Q: What does HSE06 give for the (11-20) NbZr2HfN4 surface (#166) (d_slab = 6.4 Å) (remark: doubtful: it includes the strain energy of another functional's geometry)?
A: The surface energy is 2.7 J/m2.

Q: What does HSE06 give for the (010) ZnNaKO2 surface (#15) (d_slab = 9.6 Å)?
A: The surface energy is 0.7 J/m2.

Task: estimate the TM result for the (11-20) Cd2RaAs2 surface (#164) (d_slab = 9.1 Å) (remark: doubtful: it includes the strain energy of another functional's geometry).
Answer: surface energy 0.6 J/m2

Q: What does PBEsol give for the (010) Zn3Cd2S4Se surface (#44) (d_slab = 7.9 Å)?
A: The surface energy is 0.4 J/m2.

Q: What does LDA give for the (100) Zr3Ca2O8 surface (#12) (d_slab = 10.5 Å) (remark: doubtful: it includes the strain energy of another functional's geometry)?
A: The surface energy is 0.9 J/m2.

Q: What does SevenNet-l3i5 (machine-learned potential) give for the (010) Co2NbB2 surface (#36) (d_slab = 4.7 Å)?
A: The surface energy is 2.8 J/m2.

Task: estimate the HSE06 result for the (001) Co4LaB4 surface (#86) (d_slab = 7.5 Å) (remark: doubtful: it includes the strain energy of another functional's geometry).
Answer: surface energy 2.5 J/m2

Task: estimate the PBEsol result for the (100) Ir2UGe2 surface (#129) (d_slab = 6.2 Å) (remark: not the ground state).
Answer: surface energy 1.7 J/m2

Task: estimate the HSE06 result for the (100) Sc6GeTe5 surface (#12) (d_slab = 10.0 Å) (remark: doubtful: it includes the strain energy of another functional's geometry).
Answer: surface energy 0.8 J/m2

Task: estimate the EAM (force field) result for the (110) CuAg4 surface (#123) (d_slab = 4.0 Å).
Answer: surface energy 1.0 J/m2

Q: What does HSE06 give for the (010) Nb3Ta10 surface (#2) (d_slab = 16.2 Å) (remark: doubtful: it includes the strain energy of another functional's geometry)?
A: The surface energy is 2.9 J/m2.

Q: What does HSE06 give for the (110) AlCu2Mn Heusler alloy surface (#225) (d_slab = 6.2 Å) (remark: doubtful: it includes the strain energy of another functional's geometry)?
A: The surface energy is 1.4 J/m2.

Task: estimate the HSE06 result for the (100) NbLaNaKO5 surface (#129) (d_slab = 8.6 Å).
Answer: surface energy 0.8 J/m2

Task: estimate the MACE-MPA-0 (machine-learned potential) result for the (100) AlCu5Pt4 surface (#2) (d_slab = 8.4 Å).
Answer: surface energy 1.6 J/m2

Q: What does PBEsol give for the (110) PdBi2 surface (#225) (d_slab = 9.5 Å)?
A: The surface energy is 0.7 J/m2.

Task: estimate the SevenNet-l3i5 (machine-learned potential) result for the (11-20) ZnCuLa2Si2 surface (#187) (d_slab = 8.3 Å).
Answer: surface energy 1.2 J/m2

Q: What does r2SCAN give for the (001) surface of WAl (P4/nmm) (11.6 Å film)?
A: The surface energy is 1.3 J/m2.

Task: estimate the BEEF-vdW result for the (001) surface of TiPd2 (I4/mmm) (12.9 Å film) (remark: doubtful: it includes the strain energy of another functional's geometry).
Answer: surface energy 1.5 J/m2

Task: estimate the SevenNet-0 (machine-learned potential) result for the (010) RuBa2O2Se2 surface (#12) (d_slab = 8.0 Å).
Answer: surface energy 0.4 J/m2

Task: estimate the HSE06 result for the (001) PbCaBa surface (#62) (d_slab = 9.6 Å) (remark: doubtful: it includes the strain energy of another functional's geometry).
Answer: surface energy 0.5 J/m2

Q: What does r2SCAN give for the (100) surface of Pd3Bi (Pmma) (21.1 Å film)?
A: The surface energy is 1.0 J/m2.

Q: What does r2SCAN give for the (11-20) ordered Ba0.75Ca0.25 surface (#187) (d_slab = 4.2 Å) (remark: doubtful: a label or description may not fit the structure that was computed)?
A: The surface energy is 0.4 J/m2.

Task: estimate the WC result for the (110) AlMo2Ti surface (#216) (d_slab = 11.0 Å) (remark: doubtful: it includes the strain energy of another functional's geometry).
Answer: surface energy 2.2 J/m2

Task: estimate the PBEsol result for the (010) surface of Sc2BiSbO8 (Cmmm) (6.9 Å film).
Answer: surface energy 0.6 J/m2

Task: estimate the PBEsol result for the (100) surface of PuPd2Si2 (I4/mmm) (4.0 Å film) (remark: not the ground state).
Answer: surface energy 1.7 J/m2

Q: What does AM05 give for the (11-20) surface of Sc4Pt2AgZn (R-3m) (11.6 Å film) (remark: doubtful: it includes the strain energy of another functional's geometry)?
A: The surface energy is 1.4 J/m2.

Q: What does r²SCAN+SOC give for the (110) surface of Ta3Nb4 (I4/mmm) (4.6 Å film) (remark: doubtful: it includes the strain energy of another functional's geometry)?
A: The surface energy is 2.4 J/m2.

Task: estimate the LDA result for the (010) high-pressure orthorhombic FeP4 surface (d_slab = 10.1 Å) (remark: doubtful: it includes the strain energy of another functional's geometry).
Answer: surface energy 2.2 J/m2

Task: estimate the PBEsol result for the (100) Ga2PtRhCa surface (#129) (d_slab = 6.4 Å).
Answer: surface energy 1.3 J/m2

Task: estimate the HSE12s result for the (100) ScGdGe surface (#139) (d_slab = 4.2 Å) (remark: doubtful: it includes the strain energy of another functional's geometry).
Answer: surface energy 1.2 J/m2

Q: What does PBEsol give for the (11-20) rh-In2O3 surface (d_slab = 8.3 Å)?
A: The surface energy is 1.4 J/m2.

Q: What does HSE06 give for the (11-20) WTaN2 surface (#156) (d_slab = 4.5 Å) (remark: doubtful: it includes the strain energy of another functional's geometry)?
A: The surface energy is 1.3 J/m2.